DFT results

Calculations on the reaction GaCl3(g) + H* → GaCl2* + HCl(g) (exchange with a surface group; the two bonds swap partners) at a surface Si atom on H-covered Si(111) (1.15 nm² cell) with transition-state theory on ωB97M-V//r2SCAN+rVV10 (remark: not checked against measurements) yield a lg(k/s⁻¹), adsorbed state → TS, at 800 °C of 5.7 and a lg(k/s⁻¹), adsorbed state → TS, at 1000 °C of 6.9.